First-principles data

Calculations on BaScZn2 (110) in P4/mmm (10.0-Å-thick slab) with r2SCAN yield a workfunction of 2.67 eV.
With r²SCAN+rVV10, we obtain for VCo3Ni3 (0001) in P63/m (10.0-Å-thick slab) (remark: doubtful) a workfunction of 4.96 eV.